First-principles data

YCo$_2$CmO$_6$ in Pmc2$_1$, orthorhombic
functional: r2SCAN+U
a-axis electron effective mass: 0.67 mₑ
electron mass parallel to the b-axis: 2.0 mₑ
m$_e$*[001]: 2.1 mₑ

CrSiF$_6$ in P$\bar{1}$, triclinic
functional: r2SCAN+U
m$_e$*[001]: 4.1 mₑ
a-axis electron effective mass: 9.3 mₑ

Fr$_4$HgAs$_2$ in R$\bar{3}$m, rhombohedral
functional: r2SCAN+rVV10
conduction-band effective mass parallel to the ab plane: 0.24 mₑ
m$_e$*[001]: 0.25 mₑ

Ba$_3$PaPu$_2$O$_9$ in C2/m, monoclinic
functional: DFT-r2SCAN
m$_e$* at 20° from [101]: 13 mₑ
electron mass parallel to the b-axis: 47 mₑ

BaMo$_2$O$_2$(P$_2$O$_7$)$_2$ in P2$_1$/c, monoclinic
functional: r2SCAN+U
electron mass parallel to the b-axis: 44 mₑ

C$_{10}$H$_{14}$Cl$_2$MnN$_2$O$_2$ in P$\bar{1}$, triclinic
functional: r2SCAN+rVV10
m$_e$* at 8° from [111]: 3.8 mₑ
m$_e$* at 19° from [01$\bar{1}$]: 17 mₑ
electron effective mass m$_e$* at 20° from a: 39 mₑ

SrLaAgS$_3$ in Cmcm, orthorhombic
functional: r2SCAN+rVV10
a-axis electron effective mass: 0.62 mₑ
electron mass parallel to the b-axis: 1.3 mₑ
m$_e$*[001]: 1.5 mₑ

MgMnCl$_4$ in R$\bar{3}$m, rhombohedral
functional: r2SCAN+U+rVV10
conduction-band effective mass parallel to the ab plane: 1.2 mₑ

LiAsSe2 in P1
functional: DFT-r2SCAN
electron effective mass at 4° from the b axis: 0.17 mₑ
a-axis electron effective mass: 0.30 mₑ
conduction-band effective mass at 4° from the normal to the (001) plane: 2.7 mₑ

C$_6$H$_8$N$_6$O$_4$ in P$\bar{1}$, triclinic
functional: r2SCAN+rVV10
m$_e$* at 22° from [10$\bar{1}$]: 2.8 mₑ
m$_e$* at 7° from [101]: 5.9 mₑ

NaCoHfS$_3$ in P2$_1$/m, monoclinic
functional: DFT-r2SCAN
electron mass parallel to the b-axis: 0.65 mₑ
m$_e$* at 4° from [101]: 4.7 mₑ
m$_e$* at 11° from [10$\bar{1}$]: 30 mₑ

C8H6BrCl3O in P-1
functional: r2SCAN+rVV10
m$_e$* at 27° from [111]: 2.4 mₑ
m$_e$* at 29° from [1$\bar{1}$0]: 3.0 mₑ
m$_e$* at 26° from [10$\bar{1}$]: 4.5 mₑ

Cs$_2$Co$_3$F$_8$ in C2/m, monoclinic
functional: r2SCAN+U
electron mass parallel to the b-axis: 37 mₑ

Na$_3$Tl$_3$HgBr$_8$ in R$\bar{3}$m, rhombohedral
functional: r2SCAN+rVV10
conduction-band effective mass parallel to the ab plane: 0.69 mₑ
m$_e$*[001]: 1.3 mₑ

Na$_2$HgZnBr$_6$ in R32, rhombohedral
functional: r2SCAN+rVV10
conduction-band effective mass parallel to the ab plane: 0.47 mₑ
m$_e$*[001]: 0.84 mₑ

C$_6$H$_6$BrNO$_2$ in P2$_1$/c, monoclinic
functional: r2SCAN+rVV10
electron mass parallel to the b-axis: 7.1 mₑ
electron effective mass m$_e$* at 11° from a: 8.5 mₑ
conduction-band effective mass at 11° from the normal to the (001) plane: 19 mₑ